Calculated properties

When NiSi2 (Fm-3m) (C1 fluorite lattice, fully relaxed shear along [110] on the (001) plane) is calculated with PBEsol, the shear stress (true) at 1.4% applied shear strain is 1.14 GPa, the shear stress (true) at 3.5% applied shear strain is 2.78 GPa, the shear stress (true) at 7% applied shear strain is 5.22 GPa, the shear stress (true) at 10.5% applied shear strain is 7.24 GPa, the shear stress (true) at 14% applied shear strain is 8.99 GPa and the shear stress (true) at 17.5% applied shear strain is 11.1 GPa. We ran PBE0-D3(BJ)//ωB97X-D3(BJ) on the gas-phase ion-pair formation e⁻ + Pt(CO)2(PMe3) → Pt(CO)2⁻ + PMe3⁺ + e⁻ (remark: not checked against measurements) and found that its thermodynamic threshold energy at 0 K is 8.05 eV. When the complex formed by Fe substituting for Ga and a vacancy on the N sublattice in GaN (total spin moment of 5 μB in the +3 charge state and 4 μB in the +2 charge state, with a metastable structure in the +2 charge state) is calculated with HISS (remark: from an extrapolated curve; such barriers missed their lab check, and real ones can be far lower), the classical electron-capture energy barrier from the crossing of the configuration-coordinate curves, initial charge +3 is 1.81 eV. When a surface Al atom (bonded to 3 N, and to N of the adsorbate; 1.8 Å below the adsorbate-free surface's top heavy atom) beside intact adsorbed NH3 on AlN(0001) with 0.75 F per top-layer Al atom (adsorption density 1.00 nm⁻²) is calculated with r²SCAN on r²SCAN+rVV10 geometries (remark: the slab has an unscreened polarization field; a bond of the surface opens), the initial-state Bader charge of Al (no core hole) is 2.41 e and the Al Bader charge (core-hole state, incl. hole charge) is 2.70 e. We ran HSE06 on interstitial O near the interface of HfO2/SiO2 on Si0.75Ge0.25(001) strained to Si (0.9 Å into the amorphous SiO2 from interface 1, the upper (001) face of Si0.75Ge0.25 against SiO2, bonded to 2 Si at charge 0, bonded to 2 Si at charge -2) (remark: one site in one model; a metastable level; its rebonding leaves an atom further out short of a bond; the defect moves or rebonds away from this site; not converged with the cell's size; this method missed its lab check) and found that its ε_vert(0→-1) − E_VBM(Si0.75Ge0.25) is 0.72 eV, its ionic relaxation energy in charge state -1 after a vertical transition from charge state 0 is 0.16 eV, its ε_vert(-1→0) − E_VBM(Si0.75Ge0.25) is 0.41 eV, its ionic relaxation energy in charge state 0 after a vertical transition from charge state -1 is 0.14 eV and its mass-weighted displacement ΔQ between charge states 0 and -1 is 1.8 amu^½ Å. When the reaction AlH3(N(CH3)3)* → AlH3* + N(CH3)3* on Al-terminated θ-CuAl2(001) precovered with 2.2 hfac per nm² (1.83 nm² cell, hfac: hexafluoroacetylacetonate) is calculated with harmonic transition-state theory on rev-vdW-DF2 (remark: this method missed its lab check on clean surfaces' barriers; the surface itself rearranges; the layer rearranges into a lower form than its reference; the layer has a lower arrangement that the search missed; counts from the reactant's rearranged layer; the search may have missed a lower arrangement of the layer; no saddle, and the path may rise further; may be too fast, as any rise to the separated fragments isn't counted), the log10 k_f(200 °C) in s⁻¹ is 5.3, the log10 k_f(300 °C) in s⁻¹ is 7.0 and the log10 k_f(400 °C) in s⁻¹ is 8.1. We ran ωB97M-V/SMD//B3LYP-D4 with 12 explicit outer waters on the aqueous equilibrium [Co(C3H3O4)(H2O)5]²⁺ ⇌ [Co(C3H2O4)(H2O)4]⁺ + H2O + H⁺ (ligand, in any protonation state: malonate) (remark: this method missed its lab check; the method's mean absolute error on like measurements is 1.6 log units; a structure keeps a stray imaginary mode) and found that its acid ionization constant (pK_a) at 25 °C is -4.7 and its standard Gibbs free energy of reaction at 25 °C is -26.6 kJ/mol. When the gas-phase formation of Mo(OH)2Cl3 and HCl from Mo(OH)Cl4 and H2O by protonolysis is calculated with r²SCAN-D4//ωB97X-D3(BJ) (remark: the same calculation in ωB97M-V missed its lab check on activation energies; the saddle lies below the separated products), the doublet TS enthalpy relative to isolated reactants (T = 298 K) is -5.6 kJ/mol. When the complex formed by Ca substituting for Hf and Sn substituting for Hf in monoclinic HfO2 (charge -1, spin 1/2, about C1 symmetry, nucleus: O with 1 O at 2.16 Å and 3 Hf at 2.16 to 2.18 Å, 2.16 Å from the atom with the most spin) is calculated with HSE06 (remark: this charge is never the stable one), the ¹⁷O principal hyperfine coupling constant (smallest in magnitude) is 9.19 MHz, the ¹⁷O HFC principal value A_ii (second largest in magnitude) is 9.92 MHz, the largest-magnitude principal value of the ¹⁷O hyperfine tensor is -229 MHz and the core spin-polarisation contribution to A_iso(¹⁷O) is 68.2 MHz. When gaseous Al(OMe)3 (name: trimethoxoaluminium) is calculated with G0W0@ωB97X-D3(BJ)//ωB97X-D3(BJ) (remark: not checked against measurements), the binding energy of occupied level 8, counted from the highest, with levels of like energy grouped is 16.8 eV, the binding energy of occupied level 9, counted from the highest, with levels of like energy grouped is 22.2 eV and the binding energy of occupied level 10, counted from the highest, with levels of like energy grouped is 30.5 eV. We ran LAK on r²SCAN geometries on a Ga atom (bonded to 4 O; to 5 O without the defect; 2.46 Å from the defect) at interstitial H (charge -1; as a hydroxyl; nearest metals Ga at 2.4 Å, Ga at 2.5 Å, In at 2.6 Å, In at 2.9 Å and Ga at 3.3 Å) in amorphous InGaZnO_x (In/Ga/Zn molar ratio 3/2/1) (remark: such values missed their lab check; a learned potential made the glass; metals trap two of the electrons, and in HSE06 such forms are almost never as stable as charge +1) and found that its ⁷¹Ga C_Q is 24.5 MHz. When O at a substitutional site in cubic diamond (C) (total magnetization (μB): 0 for q = +2, 1 for q = +1) is calculated with HISS (remark: the carrier changes its orbital on the way; such barriers missed their lab check, and real ones can be far lower), the E_b,p (classical, CC diagram, q = +1 before capture) is 0.00 eV. We ran B3LYP-D4/C-PCM on the SiGe cluster model Si(OH)F2-GeH3 in the intermediate state of its Si–Ge bond-breaking reaction with HF in water (3 further explicit waters, etchant at 1 mol/L, associative path; at this point: adduct) and found that its Si-Ge bond distance (bond to the leaving group) is 2.392 Å. When CH3Cl* → CH3* + Cl* on Cu(111) is calculated with harmonic transition-state theory on r²SCAN+rVV10//rev-vdW-DF2 (remark: the same calculation in rev-vdW-DF2 missed its lab check on barriers), the log10 k_f(200 °C) in s⁻¹ is 8.2, the log10 k_f(300 °C) in s⁻¹ is 9.2, the log10 k_f(400 °C) in s⁻¹ is 9.9, the log10 of the reverse reaction rate per site in s⁻¹ at unit coverages and 300 °C is -1.0 and the log10 of the reaction probability per gas-surface collision at 300 °C is -1.7. We ran r²SCAN+rVV10 on the band of the symmetric C-H stretch of CH3 bonded to O (one mode per cell) at the reacting site after the step O-HfCl3* + MeOH → O-HfCl2(OMe)* + HCl (earlier: HfCl4 binds at O-H and loses Cl as HCl) on (101)-oriented alpha-cristobalite SiO2 with 4.9 Q3 Si-OH surface sites per nm² (lateral cell size 1.6 nm²) (remark: such values missed their lab check in r2SCAN+rVV10; the product may have lower forms) and found that its harmonic wavenumber is 3003 1/cm, its Morse estimate of the anharmonic vibrational wave number is 2875 1/cm and its harmonic band position after H → D exchange is 2149 1/cm. When the transition state of the gas-phase protolysis NbH2Cl3 + H2 → NbH3Cl2 + HCl (singlet path) is calculated with ωB97X-D3(BJ), the interatomic distance R(Nb-Cl) of the cleaving bond is 2.74 Å, the Mayer bond order of the scissile niobium–chlorine bond is 0.42, the d(H–H) of the breaking bond is 1.30 Å, the Mayer bond index of the cleaving H–H bond is 0.13, the forming Nb–H bond length is 1.77 Å and the Mayer bond order (MBO) of the Nb–H bond being formed is 0.79. When Ce substituting for Ga in beta-Ga2O3 (C2/m) (Ga_oct site, defect charge +1) is calculated with r2SCAN, the Ce off-centering distance d_off is 0.18 Å. We ran HSE06 on N on O's site near the interface of amorphous Al2O3 on amorphous InGaZnO4 (6.6 Å into the amorphous InGaZnO4 from interface 2, at a site bonded to 2 Ga + 1 In + 1 Zn) (remark: one site in one model; this method missed its lab check) and found that its isotropic 14N hyperfine splitting constant of the atom bearing the most spin density, in the 0 charge state is 18.1 MHz. When an extra Ir atom in amorphous Y2Si2O7 (charge 0, mean over cells' lowest sites) is calculated with r2SCAN (remark: a learned potential made the glass), the Q_B(Ir) is -0.14 e and the total magnetisation is 1 Bohr magnetons. When Si2Cl6 adsorbed on the mixed nickel/silicon-terminated (111) face of NiSi already covered with 1.7 CH2CHCH2 species per square nanometer (simulation cell of 1.16 nm² in the surface plane) is calculated with r²SCAN+rVV10//rev-vdW-DF2 (remark: the same calculation in rev-vdW-DF2 missed its lab check on clean surfaces), the surface binding energy of the adsorbate, E_b (negative if bound) is -0.66 eV and the E_ads − E_ads(clean surface), positive if weaker is -0.09 eV. When the etch step (*Ge)GeF3 + F(g) → *Ge• + GeF4(g) (F• breaking the last Ge-Ge back bond; once the site has reacted with 2 F2) on Ge(110), with one F on each top Ge atom (1.36 nm² cell) is calculated with HSE06-D3(BJ)//r²SCAN+rVV10 with a ωB97M-V cluster correction (remark: not checked against measurements; other bonds change too), the reaction energy from the separated reactants to the separated products is -3.36 eV, the ΔE_rxn (separated reactants → adsorbed products, before desorption) is -3.78 eV and the energy change on desorption of the gaseous product is 0.42 eV. We ran DD-RSH-CAM on Ge substituting for Al in ordered In0.5Al0.5P (P-4m2) (remark: a charge may not be stable; this method missed its lab check) and found that its E(+/0) - E_VBM is 2.00 eV, its E_CBM - E(+/0) is 0.37 eV, its E(0/-) - E_VBM is 2.19 eV and its E_CBM - E(0/-) is 0.18 eV. When Cr on La's site in hexagonal La2O3 (P-3m1) (net spin 5 μB at charge -2 and 4 μB at charge -3) is calculated with HSE06 (remark: one charge is never the lowest (negative U); the spin is unsure; it has rearranged away from the named sites; from an extrapolated curve; such values missed their lab check), the E_rel (q = -3, from the q = -2 geometry) is 0.98 eV and the dimensionless Huang–Rhys coupling constant S for the defect relaxing in charge state -3 from its charge -2 geometry is 56. When a Si vacancy near the interface of Si2N2O on Si(001) (7.8 Å into the Si from interface 1, at a site bonded to 4 Si) is calculated with HSE06 (remark: one site in one model; a nearby site is lower; a lower state of another sort isn't counted; this method missed its lab check), the disproportionation energy U_eff for 2 D^q → D^(q+1) + D^(q−1), q = +1 is 0.13 eV, the disproportionation energy U_eff for 2 D^q → D^(q+1) + D^(q−1), q = 0 is 0.73 eV and the disproportionation energy U_eff for 2 D^q → D^(q+1) + D^(q−1), q = -1 is 0.22 eV. When an MFM capacitor at V = 0 (film: Pca21 Hf0.5Zr0.5O2 (001), both electrodes: RuO2 (100) with O termination) (8 cation planes thick, ordered alloy, rutile RuO2 strained to fit the film, abrupt single-domain model, polarization counted from cubic fluorite, with 1/2 O removed and 1/2 F added for each outermost cation at its top interface, polarized toward the top interface, at the interface that the polarization points away from) is calculated with r²SCAN+rVV10 (remark: not checked against measurements; an electrode reconstructed; the film reconstructed here), the areal density of contacts between oxygen in the film and ruthenium in the electrode is 7.6 per nm², the length of the shortest contact between oxygen in the film and ruthenium in the electrode is 1.82 Å, the average O(film)–Ru(electrode) bond length is 1.92 Å, the areal density of contacts between hafnium in the film and oxygen in the electrode is 6.3 per nm², the length of the shortest contact between hafnium in the film and oxygen in the electrode is 2.11 Å and the average Hf(film)–O(electrode) bond length is 2.35 Å. When a lone Sn adatom at a square-microfaceted A step on Os(0001) is calculated with RPBE (remark: the same calculation in r2SCAN+rVV10 missed its lab check on barriers), the hop barrier on the terrace at the top of the step is 0.094 eV, the ledge diffusion barrier, hopping at the foot of the step is 0.524 eV, the hopping barrier for interlayer transport down the step, measured from the upper-edge site is 0.026 eV and the ES barrier for descent by hopping, E_saddle(step) − E_saddle(terrace) is 0.040 eV. We ran PBEsol ΔSCF on r²SCAN+rVV10 geometries on a surface O atom (bonded to 3 Cu, and to Hf of the adsorbate; 0.1 Å above the adsorbate-free surface's top heavy atom) beside reacted Hf(MeCp)2Me(OMe) (split into C13H17HfO (on O) and CH3 (on Cu)) on clean (111)-oriented Cu2O surface (adsorption density 0.81 nm⁻²) (remark: its lab check passed, but had no case like this; another termination may be more stable; the surface is metastable, as it has a lower form; includes a rearrangement of the slab; other products may be lower) and found that its O 1s binding energy (referenced to the vacuum level of the adsorbate-free surface, calibrated to one measured line) is 536.32 eV and its XPS chemical shift of O 1s from the substrate component is 0.31 eV. We ran r2SCAN on a Zn atom (bonded to 4 O; 2.67 Å from the defect) at an O vacancy holding two H (charge 0; as two H on metals; the missing O was bonded to 1 Ga and 3 Zn; nearest metals Zn at 2.0 Å, Ga at 2.2 Å, Zn at 2.3 Å, Zn at 2.3 Å and Ga at 3.3 Å) in amorphous GaZnO_x (Ga/Zn = 1/2) (remark: not checked against measurements; a learned potential made the glass; with the core hole its sign may differ) and found that its Zn 1s binding energy shift without final-state effects, relative to the Zn average in the defect-free film is -0.09 eV and its Zn 1s binding energy shift without final-state effects, relative to the same atom in the absence of the defect is 0.03 eV. We ran PBEsol on oxygen-deficient tetragonal Hf0.5Zr0.5O2 (P42/nmc), 1.56% of O sites vacant with no charge compensation (polar-phase (111) in-plane lattice, ε_∥ = +2%, this phase in its lowest-energy epitaxial orientation, single quasirandom Hf16Zr16O63 supercell) (remark: the same calculation in r2SCAN+rVV10 missed its lab check; the tetragonal cell is distorted, and is tetragonal only on average) and found that its ΔE vs. polar Pca21 film is 28.2 meV per formula unit. When an O atom (of a hydroxyl; neighbours In at 2.12 Å (which has 5 O), In at 2.25 Å (6 O), In at 2.44 Å (6 O); H at 1.042 Å; 1.04 Å from the defect) at interstitial H (charge +1; as a hydroxyl; nearest metals In at 2.6 Å, In at 2.6 Å, In at 2.7 Å, In at 2.7 Å and In at 2.8 Å) in amorphous In-Ga-Zn oxide (In:Ga:Zn = 5:1:3) is calculated with r2SCAN (remark: not checked against measurements; a learned potential made the glass; without the cell's charged background, about 0.2 eV higher per unit of positive charge; with the core hole its sign may differ), the O 1s binding energy shift without final-state effects, relative to the O average in the defect-free film is 0.64 eV and the O 1s binding energy shift without final-state effects, relative to the same atom in the absence of the defect is 0.78 eV. We ran r2SCAN on an SnS-type monolayer of PbGeSSe (Ge and S above, Pb and Se below) (in a form with no polar shift, on the polar form's lattice) (remark: not checked against measurements) and found that its relative energy (polar phase set to zero) is 534.85 meV per 4-atom cell. When diffusion of Cl toward the bulk at the Co/Si-terminated CoSi2(110) surface (1.2 Cl atoms/nm², from the lowest-energy site within 2.15 Å below the surface to the lowest-energy site at a depth of 2.15–4.3 Å) is calculated with BEEF-vdW on rescaled rev-vdW-DF2 geometries (remark: not checked against measurements; metastable, as a structure with a displaced host atom lies over 1 eV lower; a lower route may have been missed; the saddle leads to a state with a displaced host atom; not the effective barrier, as the route passes a lower minimum that would trap the atom), the saddle-point energy relative to the initial site, ZPE not included is -0.01 eV.